Calculated properties

HSE06 ΔSCF on r2SCAN+rVV10 geometries predicts that a C atom (in a molecule with no bond to the surface; bonded to 3 H and C; one of 3 alike) of intact adsorbed Sb(OEt)3 on (101)-oriented α-cristobalite SiO₂ with a single-silanol surface concentration of 4.9 × 10¹⁴ cm⁻² (coverage 0.61 per nm²) (remark: its lab check passed, but had no case like this; less sure, as electrons probably drifted into a level that the hole pulls down) has a C 1s binding energy (referenced to the vacuum level of the adsorbate-free surface, calibrated to one measured line) of 290.43 eV.
r2SCAN ΔSCF on r2SCAN+rVV10 geometries gives a C atom (bonded to 3 H and N; one of 8 alike) of intact adsorbed Hf(NMe2)4 on hydroxylated monoclinic HfO2(-111), with 2.3 terminal OH, 2.3 bridging OH and 2.3 H2O per nm² (coverage 0.76 per nm²) (remark: its lab check passed, but had no case like this; at best metastable, as a reacted form is lower; a bond of the surface opens) a C 1s binding energy (referenced to the vacuum level of the adsorbate-free surface, calibrated to one measured line) of 290.06 eV.